Simulation summary

With DFT (LDA), we obtain for TiO₂ (rutile) ((101) epitaxial film at a biaxial misfit strain of +1%, P21/c phase) (remark: not checked against measurements) an E(strained) − E(stress-free) of 7.7 meV per formula unit and an average in-plane stress σ_avg (> 0 for tension) of 3.9 GPa.